Calculated properties

Compound & Symmetry & Functional & Unit cell dimension a [Å] & Unit-cell parameter c [Å] \\
\hline
Ir2Rh7 & P-31m & DFT (r2SCAN) & 4.664 & 6.600 \\